Simulation summary

We ran AM05 on ordered Hf0.25Zr0.75O2 (P1) and found that its reciprocal of the direction-averaged inverse hole effective mass is 1.808 m₀.